Computed values

We ran HSE06 on CsTaBr$_{6}$ (cesium hexabromotantalate(V)) in C2/m and found that its average distance from the Br site to its first coordination shell is 2.513 angstrom.

We ran PBEsol on In2SnBr4 in C2/m and found that its average distance from the Br site to its first coordination shell is 3.167 angstrom.

When CaTiBr$_{5}$ in C2/c is calculated with r²SCAN, the average distance from the Br site to its first coordination shell is 2.580 angstrom.

When C$_{18}$H$_{10}$Br$_{2}$N$_{2}$O$_{4}$ in P2$_{1}$/c is calculated with rVV10, the average distance from the Br site to its first coordination shell is 1.906 angstrom.

When C5H5FBrN in P21/m is calculated with HSE06+D3, the average distance from the Br site to its first coordination shell is 2.050 angstrom.

When Sn$_{2}$HfBr$_{8}$ in C2/m is calculated with rev-vdW-DF2, the average distance from the Br site to its first coordination shell is 2.694 angstrom.

We ran r2SCAN+D3(BJ) on C$_{4}$Br$_{2}$F$_{6}$Te in C2/c and found that its average distance from the Br site to its first coordination shell is 2.693 angstrom.